First-principles data

crystal, system, functional, remark, mean ICOHP of the intact back bonds to Ag before the modification (surface Ag bonded to 1 I of the added atoms) [eV], mean ICOHP of the intact back bonds to Ag after the modification (surface Ag bonded to 1 I of the added atoms) [eV]
"initially bare Ag(111), after adsorbing 4.6 I per nm²", 0.86 nm² cell, r2SCAN+rVV10, from a provisional projection, -0.62, -0.60